{"compound": "Hg3SeS2", "space_group": "Cmc21", "method": "r²SCAN+rVV10", "reflectance (λ = 450 nm) [%]": 28, "reflectance (λ = 550 nm) [%]": 27, "reflectance (λ = 633 nm) [%]": 26, "reflectance (λ = 650 nm) [%]": 26}